Task: estimate the DFT-HSE06 result for the (010) surface of YWN3 (Pmc21) (11.8 Å film).
Answer: computed smallest direct gap 2.611 eV

Task: estimate the HISS result for the (1 0 0) VLaO4 surface (P4/nbm, No. 125) (11.5-Å-thick slab).
Answer: computed smallest direct gap 5.180 eV

Task: estimate the sX-LDA result for the (010) surface of SnO (P212121) (10.9 Å film).
Answer: computed smallest direct gap 1.631 eV
In experiments on bulk SnO (P4/nmm), the smallest direct gap is 2.27 eV.

Q: What does DFT-PBEsol give for Ba2SH2 (P-3m1, No. 164)?
A: The computed smallest direct gap is 2.260 eV.